* FeRh3Al2 in P4/mmm: r²SCAN DOS within ~0.4 eV of EF 0.401 states/eV per atom, spin polarization near the Fermi level -46.15 %, highest spin magnetic moment among all atomic sites 3.446 μB
* ScCoAl5 in #123, Al(Sc)⁰, supercell size: 28 atoms: HSE06 DOS within ~0.4 eV of EF 0.308 states/eV per atom
* LaPdGaN in #129: rev-vdW-DF2 DOS within ~0.4 eV of EF 0.343 states/eV per atom
* Mg2PdAu6 in #12: r2SCAN+SOC DOS within ~0.4 eV of EF 0.285 states/eV per atom
* Sc2Se in #164: HISS DOS within ~0.4 eV of EF 0.820 states/eV per atom
* Ni2InBi in P-6m2, Sn substituting for Bi (site 1 of 2), 1 in 9: r²SCAN DOS within ~0.4 eV of EF 0.609 states/eV per atom
* AuSnSb in #146, Pt(Au) (site 1 of 3), site fraction 1/12: r2SCAN-L DOS within ~0.4 eV of EF 0.487 states/eV per atom
* Co3CuAu4In4 in P2/m: PBEsol DOS within ~0.4 eV of EF 0.740 states/eV per atom, spin polarization near the Fermi level -35.49 %, highest spin magnetic moment among all atomic sites 0.888 μB, enthalpy of mixing ΔH_mix from the Imma end members CuAuIn and CoAuIn -10.33 meV atom⁻¹
* Pt5S3Se6Te in #156, S(i)⁰, supercell size: 45 atoms: HISS DOS within ~0.4 eV of EF 0.147 states/eV per atom
* YRu4Sn6 in #121: PBEsol DOS within ~0.4 eV of EF 0.579 states/eV per atom
* ScHf5N6 in #12: OFR2 DOS within ~0.4 eV of EF 0.297 states/eV per atom
* Mn2FePtNi4 in #65: PBEsol+SOC DOS within ~0.4 eV of EF 0.966 states/eV per atom, highest spin magnetic moment among all atomic sites 3.415 μB, maximum absolute site-resolved orbital moment m_orb 0.067 μB